Calculated properties

## polar orthorhombic (Pca21) ZrO2 with Mg on 3.12% of the cation sites and Ta on 6.25% of the cation sites, stress-free, one quasi-random Zr29Ta2MgO64 cell
DFT (PBEsol) results
remark: not checked against measurements
a: 5.248 Å
cell length b: 5.035 Å
c-axis length: 5.060 Å